DFT-HSE06 predicts that Lu3C2 in P-3m1, No. 164 (same cell size and shape as Y3C2) has a computed band gap E_g of 0.00 eV.

OFR2 predicts that MgGa2GeN4 in I-42m, No. 121 has a computed lowest direct band-gap energy E_dir of 2.103 eV.

DFT-HSE06 predicts that Y3Hg2Ga in P4/mmm, No. 123 has an enthalpy of formation of -0.63 eV per atom.

DFT-PBEsol gives MgHgS2 in P3m1 a computed lowest direct band-gap energy E_dir of 0.557 eV.